Calculated properties

| Formula | Space group | Case | Method | Result |
|---|---|---|---|---|
| GaSrSiH | P3m1, #156 | +1.2% biaxial strain in the (10-10) plane | GW (G₀W₀@HSE06) | calculated lowest direct band-gap energy E_dir 1.807 eV |
| HgLi2SiS2Se2 | Fmm2, #42 | - | HSE06 | calculated lowest direct band-gap energy E_dir 2.549 eV; GH 18.78 GPa; Young's modulus (Voigt–Reuss–Hill average) 48.75 GPa; polycrystalline Poisson's ratio ν (Hill average) 0.298; longitudinal wave speed cL in a polycrystal 3.881 km/s; vt (polycrystal) 2.083 km/s |
| CoZnKH6 | P312, #149 | at 10 GPa | WC | calculated lowest direct band-gap energy E_dir 1.336 eV |
| BiAs7S12 | Pm | +0.8% biaxial strain in the (010) plane | B3PW91 | calculated lowest direct band-gap energy E_dir 2.127 eV |
| CTe2 | Pnma, #62 | - | DD-r2SCANH | calculated lowest direct band-gap energy E_dir 2.249 eV |
| FeN3O3Br | P6_3mc, #186 | - | HISS | calculated lowest direct band-gap energy E_dir 2.902 eV |
| Al4Ga4Se7S | P3m1, #156 | - | HSE06+D3 | calculated lowest direct band-gap energy E_dir 2.064 eV |
| Sn2Be2P3As | C2, #5 | - | QSGW | calculated lowest direct band-gap energy E_dir 1.615 eV |
| SnZnNa2Te4 | I-4, #82 | - | vdW-DF-C09 | calculated lowest direct band-gap energy E_dir 1.204 eV |
| BiInCs2I6 | R3, #146 | +0.75% shear strain between [1-100] and [0001] | LDA | calculated lowest direct band-gap energy E_dir 0.434 eV |
| TiCs2F2Br2Cl2 | Fmmm, #69 | - | BLYP | calculated lowest direct band-gap energy E_dir 1.895 eV |
| GeSi13 | Cm, #8 | -1.6% uniaxial strain along [010] | GFN1-xTB (tight binding) | calculated lowest direct band-gap energy E_dir 0.555 eV |
| Ga5InB2P8 | R3m, #160 | +1.6% uniaxial strain along [0001], other dimensions held | HSE06 | calculated lowest direct band-gap energy E_dir 0.823 eV |
| Al2Ga5As5Sb2 | R3m, #160 | - | HSE06 | calculated lowest direct band-gap energy E_dir 0.404 eV |
| TlSbTe2 | R-3m, #166 | at 1.5 GPa | HSE06 | calculated lowest direct band-gap energy E_dir 0.273 eV |
| AlAsSSe3 | P1, #1 | +1.6% uniaxial strain along [010], other dimensions held | HISS | calculated lowest direct band-gap energy E_dir 2.638 eV; strain-induced change in total energy 0.728 meV atom⁻¹; tension-positive uniaxial stress 0.533 GPa |